DFT results

Q: What does r2SCAN give for LiBa4Sb3O12 [Im-3m]?
A: The shear modulus of elasticity is 79 GPa and the elastic modulus is 195 GPa.

Q: What does r²SCAN+U give for Mo4(P4O13)(PO4)(P2O7) [P-1]?
A: The shear modulus of elasticity is 43 GPa and the elastic modulus is 110 GPa.

Q: What does r2SCAN give for Ni12Fe3Nb [P4/mmm]?
A: The shear modulus of elasticity is 104 GPa and the elastic modulus is 269 GPa.

Task: estimate the r²SCAN+U result for VMg4O5 [I4/m].
Answer: shear modulus of elasticity 129 GPa and elastic modulus 309 GPa